First-principles data

| Formula | Space group | System | Theory | Remark | Result |
|---|---|---|---|---|---|
| Mo2BaO6 | P-31m | - | SOGGA | - | energy of formation -2.24 eV/atom |
| (001) Zn3Y surface | Pnma | 9.9 Å thick film | PET-OMAD-S (machine-learned potential) | - | surface energy 1.13 J/m2 |
| (100) TlSe-type GaInTe2 surface | I4/mcm | 8.3 Å thick film | r²SCAN+rVV10 | - | calculated smallest direct gap 0.732 eV |
| tolovkite (IrSbS) | - | (001) facet, 9.0 Å thick film | r²SCAN+rVV10 | - | electron affinity 4.67 eV |
| GaIn7P4As4 | Pmm2 | P_{i}×, simulation box of 32 atoms | r²SCAN | - | net spin moment of the cell 1 μB; largest spin moment on one atom 0.182 μB |
| Ti2GaN | P63/mmc | Hf substituting for Ti, 1 in 16 | r²SCAN+rVV10 | - | density of states within about 0.4 eV of the Fermi level 0.414 states/eV per atom |
| ZnCo2Y | R3m | - | GGA-PBEsol | - | elastic constant C12 80.76 GPa; elastic constant C13 58.81 GPa; elastic constant C33 132.8 GPa; elastic constant C44 37.23 GPa; largest spin moment on one atom 1.259 μB; Poisson's ratio (Hill average) 0.299 |
| Ga7AlTe4Se4 | P3m1 | Ge substituting for Ga (site 5 of 7), 1 in 21 | HSE06+D3(BJ) | doubtful: it includes the strain energy of another functional's geometry | substitution energy 1.50 eV |
| beta-molybdenum digermanide | - | Sb_{Ge}, site fraction 1/18 | GGA-PBEsol | - | density of states within about 0.4 eV of the Fermi level 0.262 states/eV per atom |
| La2RhSn4 | Amm2 | - | PET-MAD-S 1.6 (machine-learned potential) | - | bulk modulus 55 GPa |
| Au | Im-3m | (311) surface, 6.4 Å film | HISS | - | density of states within about 0.2 eV of the Fermi level 0.236 states/eV per atom |
| In2AlSb3 | Cmc21 | (010) surface, 9.1 Å film | HSE | - | calculated band gap 0.00 eV |